Calculated properties

CsCePdTe₃ (Cmcm, no. 63)
functional: r2SCAN+rVV10
average volume per atom: 34.6 Å^3/atom

SrRh2Si2 (I4/mmm)
functional: DFT-r2SCAN
average volume per atom: 18.0 Å^3/atom

ZnGa₃ON₃ (P1, no. 1)
functional: DFT-r2SCAN
average volume per atom: 11.6 Å^3/atom

Mg₃Ag₁₂Zn (P4/mmm, no. 123)
functional: DFT-r2SCAN
average volume per atom: 17.2 Å^3/atom

Tl₃Sc₃TiSe₈ (R3̄m, no. 166)
functional: r2SCAN+rVV10
average volume per atom: 26.4 Å^3/atom

Ti₃Ge (Pm3̄n, no. 223)
functional: DFT-r2SCAN
average volume per atom: 16.0 Å^3/atom

Ta₂Pd₃ (I4/mmm, no. 139)
functional: DFT-r2SCAN
average volume per atom: 15.9 Å^3/atom

CsKCuAs (P2₁/m, no. 11)
functional: r2SCAN+rVV10
average volume per atom: 30.1 Å^3/atom

Ba₆Mg₅Zn (Cmmm, no. 65)
functional: DFT-r2SCAN
average volume per atom: 40.5 Å^3/atom

SrIr2In2 (P21/m)
functional: DFT-r2SCAN
average volume per atom: 22.8 Å^3/atom

Rb₂KNpCl₆ (P2₁/c, no. 14)
functional: r2SCAN+U
average volume per atom: 34.2 Å^3/atom

RbNaMoS₄ (P2₁/m, no. 11)
functional: r2SCAN+rVV10
average volume per atom: 27.2 Å^3/atom

Nb₆VCr (I4/mmm, no. 139)
functional: DFT-r2SCAN
average volume per atom: 16.9 Å^3/atom

Zn₂GaAl₅ (Cmcm, no. 63)
functional: DFT-r2SCAN
average volume per atom: 17.0 Å^3/atom

Rb₂PuF₆ (P3̄m1, no. 164)
functional: r2SCAN+U
average volume per atom: 18.4 Å^3/atom

C₃₀H₄₀N₂O₂S₄ (P1̄, no. 2)
functional: r2SCAN+rVV10
average volume per atom: 8.9 Å^3/atom

NaLaTe₂O₈ (I4̄, no. 82)
functional: DFT-r2SCAN
average volume per atom: 14.1 Å^3/atom

CsKSiTe₂S (P1̄, no. 2)
functional: r2SCAN+rVV10
average volume per atom: 38.0 Å^3/atom

K₂SrMgBi₂ (Pmc2₁, no. 26)
functional: r2SCAN+rVV10
average volume per atom: 35.0 Å^3/atom

Sr₂Ca₂MnFe₃O₁₂ (Pm, no. 6)
functional: r2SCAN+U
average volume per atom: 11.0 Å^3/atom

Sc₅Pd₂ (Cccm, no. 66)
functional: DFT-r2SCAN
average volume per atom: 20.8 Å^3/atom

FeNi₁₂Rh₅ (Cmmm, no. 65)
functional: DFT-r2SCAN
average volume per atom: 11.7 Å^3/atom

Sc4ZnGa (P21/m)
functional: DFT-r2SCAN
average volume per atom: 20.5 Å^3/atom

La₂PtZnIn (P2₁/m, no. 11)
functional: DFT-r2SCAN
average volume per atom: 26.1 Å^3/atom

Sr₂Au₄In₅ (Immm, no. 71)
functional: DFT-r2SCAN
average volume per atom: 24.3 Å^3/atom

La₂NiSnO₆ (R3̄, no. 148)
functional: r2SCAN+U
average volume per atom: 12.9 Å^3/atom

Nb₂Mn (I4/mmm, no. 139)
functional: DFT-r2SCAN
average volume per atom: 15.6 Å^3/atom

Ti₂GeO₆ (Ibam, no. 72)
functional: DFT-r2SCAN
average volume per atom: 17.2 Å^3/atom

ScCu₂Zn₁₀ (Fmmm, no. 69)
functional: DFT-r2SCAN
average volume per atom: 14.2 Å^3/atom

CsKLiBr₃ (Cmcm, no. 63)
functional: r2SCAN+rVV10
average volume per atom: 35.0 Å^3/atom

Rb₃Mg₂I₂Br₅ (I4/mmm, no. 139)
functional: r2SCAN+rVV10
average volume per atom: 33.4 Å^3/atom

SrGdAgS₃ (C2/m, no. 12)
functional: DFT-r2SCAN
average volume per atom: 23.6 Å^3/atom